| formula | case | theory | remark | mean initial-state O 1s binding energy shift relative to the average in the amorphous InGaZnO4 interior [eV] | min ΔEB(O 1s, initial state) relative to the amorphous InGaZnO4 interior mean [eV] | maximum initial-state O 1s XPS chemical shift, measured from the mean peak position inside the amorphous InGaZnO4 [eV] |
|---|---|---|---|---|---|---|
| amorphous SiO2 on an amorphous InGaZnO4 substrate (structural model 2) | model's 4 O atoms bonded to two In and one Ga in the amorphous InGaZnO4 in a stack | PBEsol on HSE06 geometries | atoms' shifts narrowly missed their lab check; one small model of the interface | -0.11 | -0.23 | -0.04 |